Computed values

Crystal; Symmetry; Case; Method; Remark; Result; observed
(11-20)-oriented CrMgRbBr6 surface; P312; 13.3 Å thick; optPBE-vdW; -; electron affinity 5.5 eV; -
Ca2Au2PSb; P3m1; -; PBEsol; doubtful; N(E) within ~0.4 eV of EF 0.243 states/eV per atom; -
(11-20)-oriented Zn6CuPtBa2 surface; R-3m; 9.9 Å thick; PBEsol; -; workfunction 3.5 eV; -
(100)-oriented dipalladium silicide surface; P4/nmm; 5.6 Å thick; PBEsol; -; calculated band-gap energy 0.0 eV; bulk Pd2Si (P-62m): band gap = 0 eV (a metal, no gap)